Computed values

With DFT-r2SCAN, we obtain for AgBr (P4/nmm) an ion-clamped dielectric constant (r²SCAN) of 5.05. In experiments on AgBr (Fm-3m), the electronic permittivity is 4.6 (table mostly at 300 K).
With DFT-r2SCAN, we obtain for Be2GaLiSe4 (I-4) an ion-clamped dielectric constant (r²SCAN) of 5.74.
Calculations on AlO3Sc (Pna21) with DFT-r2SCAN yield an ion-clamped dielectric constant (r²SCAN) of 3.65.
With DFT-r2SCAN, we obtain for O6RbTaTe (Imma) an ion-clamped dielectric constant (r²SCAN) of 3.74.
With DFT-r2SCAN, we obtain for MgGa2GeN4 (Pmn21) an ion-clamped dielectric constant (r²SCAN) of 5.04.
With DFT-r2SCAN, we obtain for BaF6Hf (R-3) an ion-clamped dielectric constant (r²SCAN) of 2.38.
Calculations on Cs4NiP3PdSb (Imm2) with DFT-r2SCAN yield an ion-clamped dielectric constant (r²SCAN) of 7.10.
Calculations on CdGa4P4S (R3m) with DFT-r2SCAN yield an ion-clamped dielectric constant (r²SCAN) of 8.63.
Calculations on ZnCN2 (I-42d) with DFT-r2SCAN yield an ion-clamped dielectric constant (r²SCAN) of 3.46.
Calculations on Ca6N2Te3 (R-3c) with DFT-r2SCAN yield an ion-clamped dielectric constant (r²SCAN) of 6.00.
With DFT-r2SCAN, we obtain for O4ScTa (I41md) an ion-clamped dielectric constant (r²SCAN) of 4.78.
Calculations on Cl3Cs2GeI (Pnma) with DFT-r2SCAN yield an ion-clamped dielectric constant (r²SCAN) of 3.37.
With DFT-r2SCAN, we obtain for BaCaMgN4W (P-1) an ion-clamped dielectric constant (r²SCAN) of 5.38.
With DFT-r2SCAN, we obtain for As12Fe3IrY (R-3) an ion-clamped dielectric constant (r²SCAN) of 24.32.
Calculations on AlGaO3 (Cc) with DFT-r2SCAN yield an ion-clamped dielectric constant (r²SCAN) of 2.69.
Calculations on Br3MgNa (Pnma) with DFT-r2SCAN yield an ion-clamped dielectric constant (r²SCAN) of 3.17.
With DFT-r2SCAN, we obtain for TbIn3F6 (R3) an ion-clamped dielectric constant (r²SCAN) of 3.60.
Calculations on GaAlSb2 (P-4m2) with DFT-r2SCAN yield an ion-clamped dielectric constant (r²SCAN) of 12.37.
Calculations on NaO6VW (Cc) with DFT-r2SCAN yield an ion-clamped dielectric constant (r²SCAN) of 4.58.
Calculations on Rb3Ca2VMo2O12 (C2/c) with DFT-r2SCAN yield an ion-clamped dielectric constant (r²SCAN) of 2.78.
With DFT-r2SCAN, we obtain for CsF5Xe (Pnma) an ion-clamped dielectric constant (r²SCAN) of 2.58.
Calculations on TiSnF6 (Cc) with DFT-r2SCAN yield an ion-clamped dielectric constant (r²SCAN) of 2.90.
With DFT-r2SCAN, we obtain for chalcopyrite As2BeGe an ion-clamped dielectric constant (r²SCAN) of 11.13.
With DFT-r2SCAN, we obtain for GeIrSe (P21/c) an ion-clamped dielectric constant (r²SCAN) of 16.12.
Calculations on BSe3W (P-3m1) with DFT-r2SCAN yield an ion-clamped dielectric constant (r²SCAN) of 9.99.
With DFT-r2SCAN, we obtain for Al2LiPS2 (I-4m2) an ion-clamped dielectric constant (r²SCAN) of 4.87.
With DFT-r2SCAN, we obtain for CuGaP4Si2 (I-42m) an ion-clamped dielectric constant (r²SCAN) of 10.97.
With DFT-r2SCAN, we obtain for Cs4Te2Se3S (Pm) an ion-clamped dielectric constant (r²SCAN) of 4.82.
Calculations on Cl2Fr4Se (Cmmm) with DFT-r2SCAN yield an ion-clamped dielectric constant (r²SCAN) of 3.11.
Calculations on CaMgSn2Te4 (P4mm) with DFT-r2SCAN yield an ion-clamped dielectric constant (r²SCAN) of 23.81.
With DFT-r2SCAN, we obtain for ZnIn2SnP4 (I-42m) an ion-clamped dielectric constant (r²SCAN) of 10.15.
Calculations on Si16C17 (P31m) with DFT-r2SCAN yield an ion-clamped dielectric constant (r²SCAN) of 6.66.